Crystal  Symmetry  Case  Theory  Result
CaOCl  #12  2D form, 1 layer  HSE06+D3  electron affinity (EA) 3.3 eV
Mg3Ge2(101) surface  #96  9.9 Å film  r2SCAN meta-GGA  average nearest-neighbor distance 2.670 Å; separation of the film's two opposite outermost atomic planes 8.564 Å; shortest interatomic distance d_min 2.506 Å
Y4ZnGa3  #25  substitutional Li on the Ga site (site 3 of 3), 1 in 12  HSE06 hybrid DFT  substitution energy 2.0 eV
YO2  C2/m  (010) surface, 3.7 Å film  HSE06 hybrid DFT  electron affinity (EA) 1.4 eV